| Compound | Case | Functional | Remark | Result |
|---|---|---|---|---|
| bare W(110) slab | one impact of a neutral 15 eV Ar atom, incident along the normal, aimed at a point 0.1 Å from the highest W atom, on a line that passes 0.10 Å from W at the top and 1.48 Å from W 2.1 Å below the top, slab at 0 K, at the moment of the greatest force on the projectile | r2SCAN molecular dynamics | one trajectory, not a mean | force on the incident particle 48.8 eV/Å; projectile distance to the closest tungsten atom 1.65 angstrom; depth of the impinging particle referenced to the topmost atom of the host (positive downwards) -1.60 angstrom; kinetic energy of the projectile 0.41 eV |
| bare Pt(111) | one impact of a neutral 6.8 eV Xe atom, incident at 45° from the normal, on a line that passes 1.53 Å from Pt at the top and 1.54 Å from Pt at the top, slab at 0 K, at the moment of the greatest force on the projectile | r2SCAN molecular dynamics | one trajectory, not a mean | force on the incident particle 9.5 eV/Å; projectile distance to the closest platinum atom 2.21 angstrom; depth of the impinging particle referenced to the topmost atom of the host (positive downwards) -1.95 angstrom; kinetic energy of the projectile 3.87 eV |